compound, symmetry, system, theory, remark, density of states within about 0.2 eV of the Fermi level [states/eV per atom], spin polarisation near the Fermi level [%], largest spin moment on one atom [μB]
Mn-Fe compound MnFe3, "P6_3/mmc, no. 194", "(0001) surface plane, 9.7 Å film", DFT-PBEsol, doubtful, 1.122, -14.59, 2.150